PBE0-D3(BJ)//ωB97X-D3(BJ) predicts that the gas-phase protolysis Al(CH3)2Cl + HI → Al(CH3)ClI + CH4 (remark: the same calculation in ωB97M-V missed its lab check on activation energies) has an enthalpy barrier at 298 K with respect to the free reactants on the singlet potential energy surface of -2.8 kJ/mol.

LDA on r²SCAN+rVV10 geometries predicts that F-doped 180° (010) domain wall (F on the O site) in the polar orthorhombic Pca2_1 phase of HfO2 (tetragonal order parameter reversed, polar layers unshifted, local Pbca symmetry, defect charge +1, position (0.25, 0.25, 0.25) in the nonpolar reference cell, O site with CN = 4, one defect per 53 Å² of DW) (remark: not checked against measurements; uncorrected for its images' field, which can attract the wall) has a domain-wall binding energy of the defect (positive = bound) of 0.000 eV and an absolute difference in defect energy between the two domains of 0.000 eV.

DFT-LDA gives polar o-Hf0.5Zr0.5O2 with 6.25% of the cations replaced by Y and 1.56% of the O sites left vacant as compensation (lattice-matched to the polar phase's (001) plane under -2% biaxial strain, own minimum-energy orientation, cation disorder from a single Hf15Zr15Y2O63 SQS) (remark: not checked against measurements) a pseudocubic lattice parameter, shortest axis of 4.912 Å, an intermediate axis length of the pseudocubic unit cell of 5.103 Å and a largest of the three pseudocubic cell lengths of 5.232 Å.

HSE06 hybrid DFT predicts that substitutional N at the O site in a-InGaZnO with In:Ga:Zn = 2:1:3 (average over sites) (remark: a learned potential made the glass; not checked against measurements, and a related check on crystals missed; the sites that gave a value needn't be typical) has an energy of the oxygen vacancy filling reaction with half a molecule of N2 (defect charge 0 unfilled and -1 filled, Fermi level at the conduction band minimum, negative if favoured) of 0.84 eV and an energy of the oxygen vacancy filling reaction with half a molecule of N2 (defect charge +2 unfilled and -1 filled, Fermi level at the conduction band minimum, negative if favoured) of 1.09 eV.

GGA-PBEsol predicts that ScAg2 [I4/mmm] (r2SCAN structure) has a mean Fermi velocity v_F of 6.14 ×10⁵ m/s.

r²SCAN+rVV10 predicts that trimethyl(pyrrolidino)silane adsorbed on bare β-Mo2N(001) (adsorbed as the whole molecule, 0.69 per square nanometre) (remark: the surface is metastable, as it has a lower form) has a net Bader charge of the adsorbate of -0.08 e and a ΔWF on adsorption of -0.99 eV.

HSE06 on r²SCAN+rVV10 geometries predicts that polar o-ZrO2 with 6.25% of the cations replaced by Sc and 1.56% of the O sites left vacant as compensation (stress-free cell, one SQS of composition Zr30Sc2O63, uniform +P to -P reversal, polar ↔ spacer layers) has a computed E_gap (at the transition state) of 5.34 eV.

ωB97M-V//ωB97X-D3(BJ) predicts that gaseous CHCl2I (name: dichloroiodomethane) has a C 2p character of the excess-electron orbital in the fragmented anion of 68 %, a Cl 3p character of the excess-electron orbital in the fragmented anion of 24 %, an excess-electron orbital weight outside the occupied shells of the isolated atoms (dissociated anion) of 6 % and a square root of the mean-square radius of the fragmented anion's excess-electron orbital of 1.4 Å.

transition-state theory on r²SCAN+rVV10 gives the reaction HfCpCl3 → Hf(C5H5)Cl2* + Cl* (opening one of the surface's Si-Si bonds; HfCpCl3 = trichloro(cyclopentadienyl)hafnium) on Si(100)-(2×1), with one H on each dimer atom (1.18 nm² cell, gas at 10 Pa) (remark: this method missed its lab check on sticking probabilities; the product can fall back, so it assumes a further step that takes 1 s; with estimated vibrations) a log10 of the net turnover frequency in s⁻¹ at 150 °C, neglecting competing reactions of -21.8, a log10 of the net turnover frequency in s⁻¹ at 250 °C, neglecting competing reactions of -20.5, a log10 of the net turnover frequency in s⁻¹ at 350 °C, neglecting competing reactions of -19.6 and a log10 of the net turnover frequency in s⁻¹ at 450 °C, neglecting competing reactions of -18.9.

RPBE//r²SCAN+rVV10 gives the removal of one surface atom as PF3(g) on F-covered InP(110) at a coverage of 12.2 F atoms/nm², starting from the clean surface (simulation cell with a 1.47 nm² cross-section parallel to the surface) (remark: not checked against measurements; a rebuilt layer, which a real surface needn't reach; an upper bound) an E_rem, lowest value among the sites found, any ligands sourced from the surface of 0.11 eV.

HSE06 + transition-state theory with a kT/h prefactor predicts that a Si dangling bond (backed by two Si and one Ge, a centre of the Pb family) near the interface of SiO2 on pseudomorphic Si0.75Ge0.25(001) with the in-plane lattice constant of Si (0.9 Å into the Si0.75Ge0.25 from interface 1, total charge 0, reaction: Si• + H2O → Si-OH + H) (remark: one path at one site in one model; the released atom ends up bonded, not free; not checked against measurements) has a log10(k_forward [s⁻¹]), ZPE included, at 125 °C of 2.8 and a log10(k_forward [s⁻¹]), ZPE included, at 400 °C of 7.2.

LAK on r²SCAN geometries predicts that an O atom (bonded to 3 In and 1 Zn at 2.05 to 2.22 Å) in amorphous In-Ga-Zn-O (In:Ga:Zn = 10:1:1) (quenched, defect-free, sample ID 2) (remark: such values missed their lab check; a learned potential made the glass) has a C_Q (e²qQ/h) of ¹⁷O of -2.23 MHz.

r2SCAN meta-GGA predicts that an O atom (bonded to 3 In and 1 Zn; 3.63 Å from the defect) at interstitial H (charge +1; as a hydroxyl; nearest metals Zn at 2.5 Å, In at 2.6 Å, In at 2.6 Å, In at 2.7 Å and Ga at 2.9 Å) in low-density a-InGaZnO4 (ρ = 5.53 g/cm³) (remark: such values missed their lab check; a learned potential made the glass) has a C_Q (e²qQ/h) of ¹⁷O of -2.91 MHz and a η_Q of 0.52.

HSE06 hybrid DFT gives a substitutional Zr impurity at the Si site (ZrSi) in alpha-quartz SiO2 (charge -1, spin 1/2, about C2 symmetry, nucleus: Zr with 4 O at 2.00 to 2.02 Å, part of the defect and with the most spin) (remark: hardly checked against measurements for such a metal; a lower, rearranged state exists; the orbital term is left out, and may be large; the isotropic part lacks core polarization) an anisotropic component (A∥ − A_iso)/2 of the ⁹¹Zr hyperfine tensor of -6.44 MHz.

r²SCAN on r²SCAN+rVV10 geometries gives an O atom (in C4O4W; bonded to C; O-C 1.15 Å; one of 3 alike) of reacted W(CO)6 (split into C4O4W (on Ir) and 2 × CO (on Ir)) on bare Ir(111) surface (surface coverage 0.98 nm⁻²) (remark: other products may be lower) a ground-state Bader charge of O of -1.12 e, a Q_Bader of O (final state, incl. core-hole charge) of -0.73 e, a gain in QTAIM electron population of the adsorbate due to the core hole (exaggerates the charge transfer) of 0.89 and a max–min spread in initial-state O 1s chemical shifts among like atoms of 0.50 eV.

B3LYP-D4/C-PCM gives the intermediate in the aqueous oxidation of the In-N bond of In(OH)2(H2O)-NH2 (a cluster model of InN) by H2O2 (3 further explicit waters, etchant at 1 mol/L, multistep oxidation; at this point: with the bond whole and a new group other than water on the metal) an indium–nitrogen separation along the bond to the leaving group of 2.278 Å.